Simulation summary

A surface Ti atom (bonded to H and 8 Si; level with the adsorbate-free surface's top heavy atom) beside intact adsorbed AlEt3 on clean C54 TiSi2(001) surface (adsorbed at an areal density of 0.64/nm²) was studied in RPBE ΔSCF on r²SCAN+rVV10 geometries (remark: its lab check passed, but had no case like this; the thin slab distorts; the surface is metastable, as it has a lower form), where its EB(Ti 2p3/2) − EB(substrate Ti 2p3/2) equals 0.46 eV. a pair of neutral He and Zn atoms in vacuum (lowest potential curve found, separated-atom asymptote set to zero) was studied in scalar-relativistic PBE0 (remark: not checked against measurements), where its interatomic potential at 1.2 Å equals 5.830 eV, its interatomic potential at 1.3 Å equals 4.179 eV, its interatomic potential at 1.4 Å equals 3.082 eV, its interatomic potential at 1.5 Å equals 2.322 eV, its interatomic potential at 1.6 Å equals 1.776 eV and its interatomic potential at 1.8 Å equals 1.061 eV. Within r²SCAN+rVV10 on rev-vdW-DF2 geometries, an ordered monolayer of the carboxylic acid C3H6O2 (R-COOH → RCOO* + H*, R = ethyl, H* on a surface anion) on clean monoclinic ZrO2(-111) (2.25 molecules/nm², 1 per cell) (remark: not checked against measurements) is found to have an energy change per molecule on reaction of the gas with the uncoated surface (negative if energy is released) of -2.71 eV. Within optB88-vdW on rev-vdW-DF2 geometries, an ordered monolayer of the thiol C12H26S (R-SH → RS* + H*, R = dodecyl, H* on a surface anion) on clean AlN(10-10) (4.32 molecules/nm², 2 per cell) (remark: not checked against measurements) is found to have an energy change per molecule on reaction of the gas with the uncoated surface (negative if energy is released) of -4.36 eV. polar orthorhombic (Pca21) HfO2 with Mo on 6.25% of the cation sites and compensating vacancies on 3.12% of the cation sites (stress-free, one quasi-random Hf29Mo2O64 cell) was studied in r²SCAN+rVV10, where its one third of the trace of the static dielectric tensor at fixed strain equals 23.2, its clamped static relative permittivity along a (long axis) equals 21.0, its ε22(0), electronic plus ionic, at fixed strain equals 23.5 and its εcc(0) at fixed strain, c being the polar axis equals 25.1. Within HSE06 (relaxed in HSE06), substitutional N at the O site in a-InGaZnO with In:Ga:Zn = 5:1:3 (O site originally coordinated by two Zn (1.91, 1.99 Å) and one In (2.25 Å), Fermi level at the CBM, referenced to ½N2 and ½O2) (remark: a learned potential made the glass; not checked against measurements, and a related check on crystals missed; one site in one model) is found to have an energy required to form the defect in charge state +1 of 4.83 eV, an energy required to form the defect in charge state 0 of 4.66 eV and an energy required to form the defect in charge state -1 of 3.99 eV. Within scalar-relativistic r²SCAN, an isolated pair of neutral B and Br atoms (lowest electronic state found, positive if the Br end is positive) is found to have a dipole moment at R = 0.9 Å of 4.39 D, a dipole moment at R = 1 Å of 4.82 D, a dipole moment at R = 1.1 Å of 4.92 D, a dipole moment at R = 1.2 Å of 4.85 D, a dipole moment at R = 1.3 Å of 4.66 D and a dipole moment at R = 1.4 Å of 4.35 D. the reaction Ru(OH)* → Ru* + OH* on Ru(0001) was studied in r²SCAN+rVV10//rev-vdW-DF2 (remark: this method puts whole depositions too far uphill), where its energy change of the surface reaction, each species adsorbed on its own equals 0.28 eV. an excess Sb atom dissolved in porous OSG (SiCOH) at two methyl groups per three Si (in the +2 charge state, mean over the most stable site of each cell) was studied in r2SCAN (remark: this method missed its lab check; the glass is a bond-switching model), where its separation of the antimony atom from its closest neighbor equals 2.14 Å. The ligand transfer F* + AlCl(CH3)2 → Cl* + AlF(CH3)2, which hands Cl to a top Ga atom (originally bonded to 3 F and 2 O; already with 1 Cl in place of as many F) on fluorinated β-Ga2O3(010), θ(F) = 11.6 nm⁻² (in-plane supercell area: 1.37 nm2) was studied in rev-vdW-DF2//r²SCAN+rVV10 (remark: not checked against measurements; other bonds change too; the surface is metastable, as it has a lower form), where its energy of reaction from the isolated reactants to the adsorbed products, without desorption equals -1.67 eV. Within RPBE, the Al surface vacancy on Al/Zr-terminated L1_2-Zr3Al(110) (most stable bulk-truncated termination) (remark: not checked against measurements; this ideal face wouldn't be stable in equilibrium) is found to have an effective energy of formation at 300 °C with respect to the bulk stoichiometric crystal of 0.10 eV. An O atom (of a hydroxyl; neighbours Ga at 1.92 Å (which has 5 O), Zn at 2.03 Å (5 O), In at 2.35 Å (4 O); H at 0.975 Å; 0.98 Å from the defect) at interstitial H (charge -1; as a hydroxyl; nearest metals Ga at 2.4 Å, Zn at 2.6 Å, Ga at 2.6 Å, Ga at 2.6 Å and In at 2.9 Å) in amorphous 2:1:1 indium-gallium-zinc oxide was studied in LAK on r²SCAN geometries (remark: such values missed their lab check; a learned potential made the glass; the structure isn't a minimum in HSE06; metals trap two of the electrons, and in HSE06 such forms are almost never as stable as charge +1; includes a lasting rearrangement of the glass), where its ¹⁷O quadrupolar coupling constant C_Q equals -6.24 MHz and its asymmetry ηQ of the quadrupole coupling tensor equals 0.40. Within optB88-vdW//rev-vdW-DF2, the surface reaction CH3NHCCH2_ads → CH2CNHCH2_ads + H_ads on CoSi(100), Co/Si termination (remark: not checked against measurements) is found to have an energy change of the surface reaction, each species adsorbed on its own of 0.42 eV. Within r²SCAN + Landauer transport, Al substituting for Ru at the asymmetric 35.4° grain boundary (1 -4 1)/(-11 -4 5) (Σ27) in CsCl-type RuAl (lowest arrangement found, 3.53 antisite atoms per nm²) (remark: this method missed its lab check on pure metals' clean boundaries) is found to have an AR of 1.77 fΩ m², an average probability that an electron coming from the (1 -4 1) grain is reflected of 69.6 %, an average probability that an electron coming from the (-11 -4 5) grain is reflected of 70.8 % and a Landauer conductance divided by cross-sectional area of 0.3968 ×10¹⁵ S/m². Within ωB97X-D3(BJ), gaseous ZnClI (name: chloroiodozinc) is found to have a stockholder (Hirshfeld) charge on Zn of 0.49 e, a stockholder (Hirshfeld) charge on Cl of -0.29 e and a stockholder (Hirshfeld) charge on I of -0.20 e. Within rev-vdW-DF2//r²SCAN+rVV10, the reaction 1/2 H2(g) → H(surface) on iridium (111) surface, bare before adsorption, with 11.8 × 10¹⁴ H atoms/cm² adsorbed (in-plane supercell area: 0.76 nm2) (remark: r2SCAN+rVV10 missed its lab check) is found to have a cumulative average reaction energy up to this coverage, starting from zero of -0.40 eV and an avg. reaction energy, initial coverage 7.9 nm⁻², final coverage as stated of -0.29 eV. Within HISS, an As dangling bond, one As, one Ga and one In backbond, near the Al2O3/In0.5Ga0.5As(001) interface with As-terminated In0.5Ga0.5As (1.3 Å into the In0.5Ga0.5As from interface 1, the upper As-terminated (001) face of In0.5Ga0.5As against Al2O3, total charge 0, reaction: As-H + H2O → As-OH + H2) (remark: one path at one site in one model; an end point may not be fully relaxed; more than one step, with one saddle converged; not checked against measurements) is found to have an energy barrier from the initial state to the transition state of 1.89 eV and a backward barrier of 1.19 eV. A vacancy–vacancy defect pair (Vac_O–Vac_Hf) in baddeleyite-type hafnium oxide (charge -3, spin 1/2, on the O site with 3 Hf at a mean 2.08 Å, about C1 symmetry, nucleus: O with 4 Hf at 2.12 to 2.26 Å, 4.88 Å from the atom with the most spin) was studied in PBEsol on HSE06 geometries (remark: the sign means little, as η is near 1), where its e²qQ/h for ¹⁷O equals -0.77 MHz. monolayer BN on a polar monolayer of α-In2Se3-type Ga2Se3 (√7×√7 on √3×√3 cells, rotated by 11°, the polar layer strained to fit, the polar layer's dipole away from BN, which lies on its sixfold side) was studied in HSE06-D3(BJ) on r²SCAN+rVV10 geometries (remark: not checked against measurements), where its electrostatic potential jump across the slab, top minus bottom vacuum equals -1.128 V. monoclinic ZrO2 of space group P21/c doped with Gd (6.25% of cation sites) and Sc (6.25% of cation sites), compensated by vacancies on 3.12% of O sites (fully relaxed Zr28Gd2Sc2O62 supercell, one special quasi-random structure) was studied in HSE06 on r²SCAN+rVV10 geometries (remark: not checked against measurements; 4f levels left out), where its computed bandgap energy (counting any defect levels) equals 5.3 eV. Within rev-vdW-DF2//r²SCAN+rVV10, the reaction NH3(g) → NH2* + H* (dissociative adsorption; NH2 goes to the Ga atom and H to the N atom) at two bonded surface atoms (bare Ga and bare N) on clean In0.25Ga0.75N (10-10) (1.39 nm² simulation cell) (remark: not checked against measurements; one random arrangement of the alloy) is found to have an E_ads of the unreacted molecule (negative = bound) of -1.47 eV and an energy of the product relative to the separated reactants of -1.81 eV. perovskite-type BaTiO3 in which calcium replaces 7 of the barium atoms in 8 formula units (one special quasirandom structure relaxed to zero stress, space group Pm, pseudocubic a ≤ b ≤ c) was studied in LDA (remark: not checked against measurements), where its unit-cell edge length a equals 3.786 Å, its b equals 3.806 Å, its lattice parameter c equals 3.829 Å, its V per formula unit equals 55.19 Å³, its mean metal–anion–metal bridging angle between octahedra equals 156.2 ° and its maximum lattice angle deviation from 90° equals 0.1 °. P21/c Hf0.5Zr0.5O2 with 6.25% of the cations replaced by Sc and 6.25% by Ta (fully relaxed Hf14Zr14Sc2Ta2O64 supercell, one special quasi-random structure) was studied in r²SCAN+rVV10, where its ρ equals 7.927 g/cm3 and its effective polar phonon frequency equals 347 1/cm. Within LDA on r²SCAN+rVV10 geometries, a shorted capacitor of wurtzite Al0.67Sc0.33N (0001) on Ti-ended TiN(111) and under Ru(0001) (8 cation planes thick, ordered alloy with zigzag chains of the rarer cation, rock-salt TiN and hcp Ru strained to fit the film, abrupt single-domain model, polarized toward the top interface) (remark: not checked against measurements; the bottom electrode is strained by up to 5.6%) is found to have an internal electric field along the film normal (positive along the polarization) of 4.7 MV/cm.